First-principles data

Compound; Theory; Remark; Thermochemical threshold energy at 0 K [eV]
the gas-phase dissociative electron attachment e⁻ + NbFCl → NbCl + F⁻; B2GP-PLYP-D3(BJ)//ωB97X-D3(BJ); not checked against measurements; 3.17